Computed values

[HSE06 (relaxed in HSE06)] F_O in amorphous In-Ga-Zn-O (In:Ga:Zn = 2:1:2), O site with d(O–Ga) = 1.90 Å and d(O–In) = 2.04, 2.11 Å in the defect-free cell (remark: a learned potential made the glass; not checked against measurements; one site in one model; one of its charges may have a lower form): transition level below conduction band (+1/-1) = -0.91 eV
[HSE06 (relaxed in HSE06)] O interstitial defect in amorphous InGaZnO₄, cooling rate = 270 K/ps, site whose q = 0 relaxed structure is a peroxide, cation distances 1.94 Å (Zn) and 1.98 Å (Zn) for one O, 1.93 Å (Zn) and 2.15 Å (In) for the other (remark: a learned potential made the glass; not checked against measurements, and a related check on crystals missed; the RPA puts such levels lower in energy; one site in one model; includes a lasting rearrangement of the glass): transition level below conduction band (0/-2) = 0.87 eV
[HISS] interstitial O in amorphous In2O3, at a site where it rests at charge 0 as a peroxide ion, with O bonded to In at 2.16 Å, In at 2.22 Å, and O bonded to In at 2.11 Å, In at 2.33 Å, In at 2.53 Å (remark: a learned potential made the glass; not checked against measurements, and a related check on crystals missed; one site in one model): transition level below conduction band (0/-2) = 1.11 eV, transition level above valence band (0/-2) = 1.81 eV
[HSE06] N_O in amorphous In-Ga-Zn-O (In:Ga:Zn = 5:1:3), on a threefold-coordinated O site with Zn (1.91, 1.99 Å) and In (2.25 Å) neighbors in the pristine host (remark: a learned potential made the glass; not checked against measurements, and a related check on crystals missed; the RPA puts such levels lower in energy; one site in one model): transition level below conduction band (+1/-1) = 0.30 eV
[HSE06] single H substituting for one O in amorphous Sn–Zn oxide of composition Sn:Zn = 1:2, mean across sites (remark: a learned potential made the glass; not checked against measurements; the RPA puts such levels lower in energy; some of its traps are shallow in r2SCAN, and may ionise in a larger cell): transition level below conduction band (+1/-1) = -0.51 eV, transition level below conduction band (+1/-1, after any downhill hop at each charge) = -0.63 eV
[DD-PBE0] oxygen interstitial defect in amorphous In-Ga-Zn oxide of metal composition In:Ga:Zn = 4:1:1, site hosting a peroxo group at defect charge 0, one O bound to two In (2.15, 2.37 Å) and the other to three In (2.15, 2.28, 2.38 Å) (remark: a learned potential made the glass; not checked against measurements, and a related check on crystals missed; a single hole may be bound too weakly; one site in one model; includes a lasting rearrangement of the glass): transition level below conduction band (0/-1) = 0.85 eV, transition level below conduction band (-1/-2) = 1.40 eV, transition level above valence band (0/-1) = 2.09 eV, transition level above valence band (-1/-2) = 1.53 eV
[HSE06] O-vacancy defect in a-In-Ga-Zn-O of metal composition In:Ga:Zn = 3:2:1 (atomic), mean over 4 sampled sites, local environment of O: 3 In + 1 Ga (remark: a learned potential made the glass; not checked against measurements; the RPA puts such levels lower in energy; some of its traps are shallow in r2SCAN, and may ionise in a larger cell; at some sites another trap is over 1 eV lower): transition level below conduction band (+2/0, after any downhill hop at each charge) = -0.49 eV
[HSE06 (relaxed in HSE06)] O interstitial in amorphous In-Zn-O (In:Zn = 5:1), site in which it sits as a peroxide ion with charge 0, one O having neighbours Zn, Zn, In at 2.02, 2.04, 2.26 Å and the other In, In at 2.14, 2.15 Å (remark: a learned potential made the glass; not checked against measurements, and a related check on crystals missed; the RPA puts such levels lower in energy; one site in one model; includes a lasting rearrangement of the glass): transition level below conduction band (0/-2) = 0.55 eV
[HSE06 (relaxed in HSE06)] F_O in amorphous In-Ga-Zn-O (In:Ga:Zn = 3:1:2), substitutional on O, original coordination Zn 1.94 Å / Ga 1.95 Å / Zn 2.06 Å / In 2.24 Å (remark: a learned potential made the glass; not checked against measurements; one site in one model; one of its charges may have a lower form; may include the glass's own relaxation; includes a lasting rearrangement of the glass): transition level below conduction band (+1/-1) = -1.80 eV
[HISS] H interstitial in amorphous In-Si-O (In:Si = 5:1), averaged over samples (remark: a learned potential made the glass; not checked against measurements): transition level below conduction band (+1/-1, between each charge's most stable site, counting only the hydride at -1) = -0.67 eV
[HSE06] HZO (HfZrO₄) (#65), Ti substituting for Zr (remark: less sure for a partly filled d or f shell; a charge may not be stable; the carriers may be the host's own; the host's gap may be too narrow; this method missed its lab check): transition level below conduction band (-1/-2) = 0.22 eV
[DD-PBE0] single H substituting for one O in amorphous In–Sn oxide of composition In:Sn = 1:1, mean across sites (remark: a learned potential made the glass; not checked against measurements; some of its traps are shallow in r2SCAN, and may ionise in a larger cell; leaves out sites that trap nothing; at some sites another trap is over 1 eV lower): transition level below conduction band (+1/-1) = -0.54 eV, transition level below conduction band (+1/-1, after any downhill hop at each charge) = -0.92 eV